First-principles data

ZnAl2ZrN4 (zinc aluminum zirconium nitride) (space group Pm) | LDA | theoretical band gap: 2.63 eV